Simulation summary

At the r2SCAN, harmonic level, GaPtO₄ in I4₁md, #109 shows a max. phonon freq. (r2SCAN) of 754 cm^-1, a r2SCAN frequency of the softest cell-doubling mode (imaginary shown as negative) of 94 cm^-1, a ratio of upper to lower edge energy of the lowest-energy phonon gap with the r2SCAN meta-GGA (taken as 1 if gapless) of 1.3 and a r2SCAN harmonic volumetric specific heat at 298 K of 2.855 MJ/(m³·K). At the r2SCAN level, Bi₈S₃ in R3̄m, #166 shows a bulk modulus of 29 GPa. According to r2SCAN+rVV10, ZnTeO4 in P2/c has a shear modulus of elasticity of 70 GPa and a Young modulus of 183 GPa. According to r2SCAN, Zr10NiSnSb4 in I422 has a formation energy per atom of -0.7 eV per atom.